Computed values

When CuPtW in I4mm is calculated with r²SCAN+rVV10, the density of electronic states g(E) within roughly 0.2 eV on either side of the Fermi level is 0.436 states/eV per atom and the average electron speed at the Fermi level is 4.959 10⁵ m/s.
We ran PBEsol on Ca3HfO7Ti in I4mm (at a pressure of 12 GPa) and found that its electron band mass is 0.60 mₑ.
When Cd3Se3Sn2Te2 in R-3m (at the lattice parameters of Sn2Ge3Se3Te2) is calculated with r²SCAN, the average nearest-neighbor distance is 2.939 Å and the average Cd-site bond length (6 nearest neighbors) is 2.953 Å.
We ran PBEsol on lapieite (CuNiS3Sb) (under biaxial strain of +1% in the (001) plane, other dimensions fixed) (remark: doubtful: the gap is so narrow that the bands may be inverted) and found that its electron band mass is 0.41 mₑ.
We ran MEAM (force field) on CrNi5 in P4/mmm (remark: without LO-TO splitting) and found that its highest Γ-point phonon frequency is 309 cm^-1.
We ran PBEsol on Al2CoHfIr2Ti2 in P-4m2 and found that its computed bandgap energy is 0.0 eV.
When Mo4TaZr in Cmmm (+2.4% shear deformation between [010] and [001]) is calculated with CHGNet 0.3.0 (machine-learned potential), the elastic strain energy is 0.357 meV per atom and the shear stress σs is 0.294 GPa.
We ran v2-sregTM on Ca2MgNi4Al3 in P-4m2 (-0.8% uniaxial strain along [001]) (remark: doubtful) and found that its density of electronic states g(E) within roughly 0.2 eV on either side of the Fermi level is 0.569 states/eV per atom.
We ran PBEsol on silver arsenate in P-43n (at a pressure of 6 GPa) and found that its density of electronic states g(E) within roughly 0.4 eV on either side of the Fermi level is 0.306 states/eV per atom.
When CaCu3InS4 in Ama2 is calculated with AM05, the computed bandgap energy is 0.6 eV.
When Cl3CsGa in Fm-3m is calculated with r²SCAN+D3(BJ) (remark: doubtful: it includes the strain energy of another functional's geometry), the E_f is -1.7 eV atom⁻¹.
When I5In4Na in R-3m (+1.2% biaxial strain parallel to (0001)) is calculated with r²SCAN+rVV10, the cell volume per atom is 40 Å^3/atom.
Experiment gives Ni3Si (Pm-3m) a formation enthalpy of -149.1 kJ/mol (298 K). We ran RPA@PBEsol on beta1-trinickel silicide (remark: doubtful: it includes the strain energy of another functional's geometry) and found that its E_f is -0.4 eV atom⁻¹.
When SrAsH in R3m (-0.75% biaxial strain in the (0001) plane) is calculated with r²SCAN-L, the energy at which optical absorption first reaches 10 per micrometre is 2.058 eV, the spectral reflectance at 589 nm is 29.41 %, the refractive index at 589 nm is 3.277, the optical extinction coefficient at a wavelength of 589 nm is 0.527, the refractive index at 193 nm is 1.740 and the optical extinction coefficient at a wavelength of 193 nm is 1.814.
We ran PET-OMat-S (machine-learned potential) on Bi4CdGa4Se in R3m (at a pressure of 4 GPa) and found that its cell volume per atom is 30 Å^3/atom.
When ScTiZr6 in P-6m2 is calculated with PET-OMat-S (machine-learned potential), the GH is 42.29 GPa, the E_VRH is 109.2 GPa, the elastic stiffness constant C11 is 146.1 GPa, the elastic stiffness constant C12 is 51.99 GPa, the elastic stiffness constant C13 is 55.61 GPa and the elastic stiffness constant C33 is 165.5 GPa.
We ran MACE-MPA-0 (machine-learned potential) on Al4C5Zr2 in R-3m (+1.5% biaxial strain parallel to (10-10)) and found that its elastic strain energy is 6.087 meV per atom and its mean biaxial stress (tension positive) is 5.251 GPa.
When Sc6Ga2N in Fm-3m is calculated with r²SCAN, the density of electronic states g(E) within roughly 0.2 eV on either side of the Fermi level is 0.916 states/eV per atom, the GH is 55.79 GPa, the E_VRH is 137.3 GPa, the elastic stiffness constant C11 is 140.0 GPa, the elastic stiffness constant C12 is 57.49 GPa and the elastic stiffness constant C44 is 68.28 GPa.
When C7H6N4O in P-1 is calculated with r²SCAN+D4, the E_f is 0.1 eV atom⁻¹.
When Co8Fe2NbW in P-4m2 (+2.25% biaxial strain parallel to (100)) is calculated with CHGNet 0.3.0 (machine-learned potential), the elastic strain energy is 12.09 meV per atom and the mean biaxial stress (tension positive) is 6.978 GPa.
When WSb4 in C2/c is calculated with rMS-RPBEl, the cell volume per atom is 27 Å^3/atom.
We ran HSE06 on Cu4InGaAl2S8 in Amm2 and found that its computed bandgap energy is 2.0 eV.
When Co2HfIn3Ni2 in P-4m2 is calculated with PBEsol, the E_f is -0.2 eV atom⁻¹.
We ran r²SCAN on ordered Sc0.25In0.75N in Pm-3m and found that its GH is 114.2 GPa, its E_VRH is 285.8 GPa, its elastic stiffness constant C11 is 306.0 GPa, its elastic stiffness constant C12 is 134.0 GPa and its elastic stiffness constant C44 is 138.1 GPa.
We ran HSE06 on AsIn3S3 in Cm (-2.25% biaxial strain parallel to (010)) and found that its cell volume per atom is 27 Å^3/atom.
We ran RPA@PBEsol on NiPt5 in P4/mmm (remark: doubtful: it includes the strain energy of another functional's geometry) and found that its E_f is 0.0 eV atom⁻¹.
When ordered PtSi0.5Sn0.5 in Fdd2 is calculated with r²SCAN, the E_f is -0.6 eV atom⁻¹.
When Ag2AuS2Tl in C2/c is calculated with HSE06, the computed minimum vertical band gap is 1.948 eV.
We ran HSE06 on SnTe4Y2 in P-1 (ordered variant in C2/m) and found that its computed bandgap energy is 0.9 eV.
We ran SOGGA11-X on CdCl2SSr in P2/m and found that its computed minimum vertical band gap is 4.604 eV.
We ran PBEsol on NbO4Tl3 in I-42m and found that its cell volume per atom is 22 Å^3/atom.
When perovskite potassium magnesium fluoride is calculated with PBEsol, the E_f is -3.3 eV atom⁻¹.